| Compound | Case | Functional | Remark | Result |
|---|---|---|---|---|
| [Zr(OH)$_{2}$(H$_{2}$O)$_{6}$]²⁺ = [Zr(OH)$_{3}$(H$_{2}$O)$_{3}$]⁺ + 2 H$_{2}$O + H⁺ (aqueous) | - | LC-ωPBE-D3(BJ)/SMD//B3LYP-D4 with no outer waters and a literature proton hydration energy | the same calculation in ωB97M-V/SMD missed its lab check; the method's mean absolute error on like measurements is 4.1 log units | ionisation constant pKa at 25 °C -4.6 |
| the aqueous equilibrium H3NSO3 ⇌ H2NSO3⁻ + H⁺ | ligand, in any protonation state: sulfamate | r²SCAN-D4/SMD//B3LYP-D4 with 12 explicit outer waters | the method's mean absolute error on like measurements is 2.0 log units | ionisation constant pKa at 25 °C 1.0 |
| aqueous acid–base equilibrium [Ni(C$_{3}$H$_{2}$O$_{4}$)(H$_{2}$O)$_{4}$] ⇌ H⁺ + [Ni(C$_{3}$H$_{2}$O$_{4}$)(OH)(H$_{2}$O)$_{3}$]⁻ | ligand, in any protonation state: malonate | PBE0-D3(BJ)/SMD//B3LYP-D4 with no outer waters and a literature proton hydration energy | the same calculation in ωB97M-V/SMD missed its lab check; the method's mean absolute error on like measurements is 4.1 log units | ionisation constant pKa at 25 °C 15.4 |
| aqueous-phase deprotonation [Fe(NH$_{3}$)$_{3}$(H$_{2}$O)$_{3}$]³⁺ → [Fe(NH$_{3}$)$_{3}$(OH)(H$_{2}$O)$_{2}$]²⁺ + H⁺ | - | r²SCAN-D4/SMD//B3LYP-D4 with no outer waters and a literature proton hydration energy | the same calculation in ωB97M-V/SMD missed its lab check; the method's mean absolute error on like measurements is 4.0 log units | ionisation constant pKa at 25 °C -5.4 |
| the aqueous equilibrium [In(C3H3O4)(H2O)5]²⁺ ⇌ [In(C3H2O4)(H2O)4]⁺ + H2O + H⁺ | ligand, in any protonation state: malonate | DLPNO-CCSD(T)/CBS//B3LYP-D4 plus ωB97M-V/SMD solvation with no outer waters and a literature proton hydration energy | the same calculation in ωB97M-V/SMD missed its lab check; the method's mean absolute error on like measurements is 4.4 log units | ionisation constant pKa at 25 °C -2.3 |
| the aqueous equilibrium [VOF2(H2O)3]⁺ ⇌ [VOF2(OH)(H2O)2] + H⁺ | - | ωB97M-V/SMD//B3LYP-D4 with 12 explicit outer waters | this method missed its lab check; the method's mean absolute error on like measurements is 1.6 log units; a species may have a lower form | ionisation constant pKa at 25 °C -0.6; standard Gibbs free energy of reaction at 25 °C -3.3 kJ/mol |
| ionization of [Ga(C$_{2}$H$_{3}$O$_{2}$)(H$_{2}$O)$_{5}$]²⁺ in water to H⁺ and the conjugate base [Ga(C$_{2}$H$_{3}$O$_{2}$)(OH)(H$_{2}$O)$_{4}$]⁺ | ligand, in any protonation state: acetate | r²SCAN-D4/SMD//B3LYP-D4 with 12 explicit outer waters | the same calculation in ωB97M-V/SMD missed its lab check; the method's mean absolute error on like measurements is 2.6 log units; a structure keeps a stray imaginary mode | ionisation constant pKa at 25 °C 3.0 |
| N$_{2}$H$_{5}$⁺ = N$_{2}$H$_{4}$ + H⁺ in aqueous solution | ligand, in any protonation state: hydrazine | PBE0-D3(BJ)/SMD//B3LYP-D4 with 12 explicit outer waters | the method's mean absolute error on like measurements is 1.6 log units | ionisation constant pKa at 25 °C 5.6 |
| [Hf(C$_{2}$O$_{4}$)(OH)$_{2}$(H$_{2}$O)$_{3}$] = [Hf(C$_{2}$O$_{4}$)(OH)$_{3}$(H$_{2}$O)]⁻ + H$_{2}$O + H⁺ in water | ligand, in any protonation state: oxalate | ωB97M-V/SMD//B3LYP-D4 with no outer waters and a literature proton hydration energy | this method missed its lab check; the method's mean absolute error on like measurements is 4.1 log units | ionisation constant pKa at 25 °C 0.9; standard Gibbs free energy of reaction at 25 °C 5.1 kJ/mol |
| dissociation C$_{4}$H$_{4}$O$_{4}$ ⇌ C$_{4}$H$_{3}$O$_{4}$⁻ + H⁺ in water | ligand, in any protonation state: maleate | DLPNO-CCSD(T)/CBS//B3LYP-D4 plus ωB97M-V/SMD solvation with no outer waters and a literature proton hydration energy | the same calculation in ωB97M-V/SMD missed its lab check; the method's mean absolute error on like measurements is 3.2 log units | ionisation constant pKa at 25 °C 5.2 |
| aqueous equilibrium HI ⇌ I⁻ + H⁺ | - | PBE0-D3(BJ)/SMD//B3LYP-D4 with no outer waters and a literature proton hydration energy | the same calculation in ωB97M-V/SMD missed its lab check; the method's mean absolute error on like measurements is 3.8 log units | ionisation constant pKa at 25 °C -7.2 |
| aqueous-phase deprotonation [Cr(NH$_{3}$)$_{4}$(H$_{2}$O)$_{2}$]³⁺ → [Cr(NH$_{3}$)$_{4}$(OH)(H$_{2}$O)]²⁺ + H⁺ | - | r²SCAN-D4/SMD//B3LYP-D4 with no outer waters and a literature proton hydration energy | the same calculation in ωB97M-V/SMD missed its lab check; the method's mean absolute error on like measurements is 4.0 log units | ionisation constant pKa at 25 °C 0.0 |
| reaction [Si(H$_{2}$SiO$_{4}$)(OH)$_{3}$]⁻(aq) ⇌ [SiO(H$_{2}$SiO$_{4}$)(OH)$_{2}$]²⁻(aq) + H⁺(aq) | ligand, in any protonation state: silicate | ωB97M-V/SMD//B3LYP-D4 with 12 explicit outer waters | this method missed its lab check; the method's mean absolute error on like measurements is 1.6 log units | ionisation constant pKa at 25 °C 12.0; standard Gibbs free energy of reaction at 25 °C 68.7 kJ/mol |
| loss of H⁺ and H$_{2}$O from [Sn(OH)(H$_{2}$O)$_{3}$]⁺ to give [Sn(OH)$_{2}$(H$_{2}$O)] in water | - | ωB97M-V/C-PCM//B3LYP-D4 with no outer waters and a literature proton hydration energy | the same calculation in ωB97M-V/SMD missed its lab check | ionisation constant pKa at 25 °C 0.0 |
| [ReO$_{3}$F(H$_{2}$O)$_{2}$] = [ReO$_{3}$F(OH)]⁻ + H$_{2}$O + H⁺ in water | - | PBE0-D3(BJ)/SMD//B3LYP-D4 with 12 explicit outer waters | the same calculation in ωB97M-V/SMD missed its lab check; the method's mean absolute error on like measurements is 2.2 log units | ionisation constant pKa at 25 °C 3.4 |
| reaction [MoO$_{3}$F(H$_{2}$O)]⁻(aq) ⇌ [MoO$_{3}$F(OH)]²⁻(aq) + H⁺(aq) | - | ωB97M-V/C-PCM//B3LYP-D4 with no outer waters and a literature proton hydration energy | the same calculation in ωB97M-V/SMD missed its lab check | ionisation constant pKa at 25 °C 12.4 |
| C$_{2}$H$_{6}$NO$_{2}$⁺ = C$_{2}$H$_{5}$NO$_{2}$ + H⁺ in aqueous solution | ligand, in any protonation state: acetohydroxamate | PBE0-D3(BJ)/SMD//B3LYP-D4 with 12 explicit outer waters | the method's mean absolute error on like measurements is 1.6 log units | ionisation constant pKa at 25 °C -0.2 |
| ionization of [In(C$_{2}$H$_{4}$NO$_{2}$)(H$_{2}$O)$_{4}$]²⁺ in water to H⁺ and the conjugate base [In(C$_{2}$H$_{4}$NO$_{2}$)(OH)(H$_{2}$O)$_{3}$]⁺ | ligand, in any protonation state: glycinate | ωB97M-V/SMD//B3LYP-D4 with 12 explicit outer waters | this method missed its lab check; the method's mean absolute error on like measurements is 1.6 log units | ionisation constant pKa at 25 °C 3.6; standard Gibbs free energy of reaction at 25 °C 20.8 kJ/mol |
| aqueous H⁺ dissociation ([FeCl$_{3}$(H$_{2}$O)$_{3}$] = [FeCl$_{3}$(OH)]⁻ + 2 H$_{2}$O + H⁺) | - | ωB97M-V/SMD//B3LYP-D4 with no outer waters and a literature proton hydration energy | this method missed its lab check; the method's mean absolute error on like measurements is 4.1 log units | ionisation constant pKa at 25 °C -2.5; standard Gibbs free energy of reaction at 25 °C -14.2 kJ/mol |
| the aqueous equilibrium [MoO2(C2H4NO2)(C2H5NO2)(OH)] ⇌ [MoO3(C2H4NO2)(C2H5NO2)]⁻ + H⁺ | ligand, in any protonation state: glycinate | LC-ωPBE-D3(BJ)/SMD//B3LYP-D4 with no outer waters and a literature proton hydration energy | the same calculation in ωB97M-V/SMD missed its lab check; the method's mean absolute error on like measurements is 4.1 log units | ionisation constant pKa at 25 °C 7.8 |
| aqueous acid–base equilibrium [VO(OH)$_{3}$] ⇌ H⁺ + [VO$_{2}$(OH)$_{2}$]⁻ | - | ωB97M-V/SMD//B3LYP-D4 with 12 explicit outer waters plus a DLPNO-CCSD(T) correction found without them | the same calculation in ωB97M-V/SMD missed its lab check; the method's mean absolute error on like measurements is 1.9 log units; a large T1 diagnostic | ionisation constant pKa at 25 °C -0.9 |
| [Si(C$_{2}$H$_{4}$NO$_{2}$)$_{2}$(OH)$_{2}$](aq) + H$_{2}$O ⇌ [Si(C$_{2}$H$_{4}$NO$_{2}$)$_{2}$(OH)$_{3}$]⁻(aq) + H⁺(aq) | ligand, in any protonation state: glycinate | PBE0-D3(BJ)/SMD//B3LYP-D4 with 12 explicit outer waters | the same calculation in ωB97M-V/SMD missed its lab check; the method's mean absolute error on like measurements is 2.2 log units | ionisation constant pKa at 25 °C 12.6 |
| aqueous-phase deprotonation [Ru(C$_{3}$H$_{4}$N$_{2}$)(H$_{2}$O)$_{5}$]³⁺ → [Ru(C$_{3}$H$_{4}$N$_{2}$)(OH)(H$_{2}$O)$_{4}$]²⁺ + H⁺ | ligand, in any protonation state: imidazole | PBE0-D3(BJ)/SMD//B3LYP-D4 with no outer waters and a literature proton hydration energy | the same calculation in ωB97M-V/SMD missed its lab check; the method's mean absolute error on like measurements is 4.1 log units | ionisation constant pKa at 25 °C -4.9 |
| the aqueous equilibrium [Mo(OH)3(H2O)3]⁺ ⇌ [Mo(OH)4(H2O)2] + H⁺ | - | r²SCAN-D4/SMD//B3LYP-D4 with no outer waters and a literature proton hydration energy | the same calculation in ωB97M-V/SMD missed its lab check; the method's mean absolute error on like measurements is 4.0 log units | ionisation constant pKa at 25 °C 3.0 |
| aqueous equilibrium C10H18N2O8²⁺ ⇌ C10H17N2O8⁺ + H⁺ | ligand, in any protonation state: ethylenediaminetetraacetate | ωB97M-V/SMD//B3LYP-D4 with no outer waters and a literature proton hydration energy | this method missed its lab check; the method's mean absolute error on like measurements is 3.0 log units | ionisation constant pKa at 25 °C -4.9; standard Gibbs free energy of reaction at 25 °C -27.8 kJ/mol |
| [Cu(NO$_{3}$)(H$_{2}$O)$_{3}$] = [Cu(NO$_{3}$)(OH)(H$_{2}$O)]⁻ + H$_{2}$O + H⁺ in water | ligand, in any protonation state: nitrate | ωB97M-V/SMD//B3LYP-D4 with 12 explicit outer waters | this method missed its lab check; the method's mean absolute error on like measurements is 1.6 log units | ionisation constant pKa at 25 °C 10.1; standard Gibbs free energy of reaction at 25 °C 57.4 kJ/mol |
| [Ga(C$_{2}$O$_{4}$)(H$_{2}$O)$_{4}$]⁺(aq) = [Ga(C$_{2}$O$_{4}$)(OH)(H$_{2}$O)$_{3}$](aq) + H⁺(aq) | ligand, in any protonation state: oxalate | ωB97M-V/SMD//B3LYP-D4 with 12 explicit outer waters plus a DLPNO-CCSD(T) correction found without them | the same calculation in ωB97M-V/SMD missed its lab check; the method's mean absolute error on like measurements is 1.9 log units | ionisation constant pKa at 25 °C 4.6 |
| the aqueous equilibrium [Co(C2H6O7P2)(H2O)4] ⇌ [Co(C2H5O7P2)(H2O)4]⁻ + H⁺ | ligand, in any protonation state: 1-hydroxyethane-1,1-diphosphonate | LC-ωPBE-D3(BJ)/SMD//B3LYP-D4 with no outer waters and a literature proton hydration energy | the same calculation in ωB97M-V/SMD missed its lab check; the method's mean absolute error on like measurements is 4.1 log units | ionisation constant pKa at 25 °C 6.4 |
| aqueous equilibrium [Ce(NH3)(H2O)8]³⁺ ⇌ [Ce(NH3)(OH)(H2O)6]²⁺ + H2O + H⁺ | - | LC-ωPBE-D3(BJ)/SMD//B3LYP-D4 with no outer waters and a literature proton hydration energy | the same calculation in ωB97M-V/SMD missed its lab check; the method's mean absolute error on like measurements is 4.1 log units | ionisation constant pKa at 25 °C 8.5 |
| C$_{6}$H$_{16}$NO$_{3}$⁺ = C$_{6}$H$_{15}$NO$_{3}$ + H⁺ in aqueous solution | ligand, in any protonation state: triethanolamine | ωB97M-V/SMD//B3LYP-D4 with no outer waters and a literature proton hydration energy | this method missed its lab check; the method's mean absolute error on like measurements is 3.0 log units | ionisation constant pKa at 25 °C 8.7; standard Gibbs free energy of reaction at 25 °C 49.5 kJ/mol |
| ionization of [Al(H$_{3}$SiO$_{4}$)(H$_{2}$O)$_{5}$]²⁺ in water to H⁺ and the conjugate base [Al(H$_{3}$SiO$_{4}$)(OH)(H$_{2}$O)$_{4}$]⁺ | ligand, in any protonation state: silicate | ωB97M-V/SMD//B3LYP-D4 with 12 explicit outer waters | this method missed its lab check; the method's mean absolute error on like measurements is 1.6 log units | ionisation constant pKa at 25 °C 5.1; standard Gibbs free energy of reaction at 25 °C 29.0 kJ/mol |
| reaction [PtCl(H₂O)₃]⁺(aq) ⇌ [PtCl(OH)(H₂O)₂](aq) + H⁺(aq) | - | r²SCAN-D4/SMD//B3LYP-D4 with 12 explicit outer waters | the same calculation in ωB97M-V/SMD missed its lab check; the method's mean absolute error on like measurements is 2.6 log units | ionisation constant pKa at 25 °C 4.4 |